First-principles data

At the r2SCAN+rVV10 level, the (401̄) Co₂PdTa₄Se₁₂ surface in C2/m (no spin) shows a surface energy per unit area of 0.3 J m-2.
According to DFT-r2SCAN, the (101̄1) Y₂Mn₃Ga surface in R3̄m has a surface energy per unit area of 1.5 J m-2.